Computed values

Within r2SCAN, the (110) surface plane of B2 thorium monoantimonide (10.8 Å thick film) is found to have an average DOS within approximately ±0.2 eV of the Fermi level of 0.847 states/eV per atom.
Pb substituting for Cu in CuAlTe2 (I-42d) (1 in 8) was studied in r2SCAN, where its cell length a equals 6.141 Å, its c-axis length equals 12.14 Å, its average of the 4 shortest interatomic distances from the doping site equals 3.055 Å and its ΔV_atom/V_atom equals 4.471 %.
Rh substituting for Ir (13-fold site) in Ir3Si (I4/mcm) (1 in 24) was studied in r2SCAN, where its substitution energy equals -0.14 eV.
Within r2SCAN, copper substituting for zinc (site 4 of 6) in Zn6S3Se2Te (P3m1) (site fraction 1/18) (remark: doubtful) is found to have a net spin magnetic moment per cell of 0.251 μ_B and a maximum local spin moment of 0.145 μ_B.
Within HISS, the (101) surface plane of Sr2Sb2Te (I4/mmm) (16.6 Å thick film) is found to have a calculated band-gap energy of 0.41 eV.
The (111) surface plane of dicesium uranium hexabromide (Fm-3m) (12.7 Å thick film) was studied in r2SCAN (remark: doubtful), where its work function equals 4.45 eV.
Iridium substituting for platinum in MgLaPt (P4/nmm) (site fraction 1/8) was studied in optB88-vdW (remark: doubtful: it includes the strain energy of another functional's geometry), where its substitution energy equals 0.67 eV.
Ti3W4 (Fmm2) was studied in r2SCAN, where its cell length a equals 3.174 Å, its lattice parameter b equals 4.528 Å, its c-axis length equals 31.52 Å, its theoretical density equals 12.89 g/cc, its mean NN distance equals 2.717 Å and its min. internuclear distance equals 2.704 Å.
A two-dimensional (2D) nanosheet of Hf2TiTe6 (R-3) (2-layer) was studied in rVV10 (remark: doubtful), where its work function equals 4.94 eV.
Within PBEsol, a neutral Y vacancy in YAu2GaAl (P4/nmm) (30-atom cell, from the pure elements) (remark: doubtful) is found to have an E_form of 3.76 eV.
The (110) surface of Ti4Ru5Ga (P4/mmm) (4.3 Å film) was studied in HSE06, where its calculated band-gap energy equals 0.00 eV.
Within PBEsol, a neutral vacancy on the tin sublattice in U2Ir2Sn (P4/mbm) (supercell of 30 atoms) is found to have an average DOS within approximately ±0.4 eV of the Fermi level of 2.258 states/eV per atom, a spin polarization P close to the Fermi level of 37.13 % and a maximum local spin moment of 0.731 μ_B.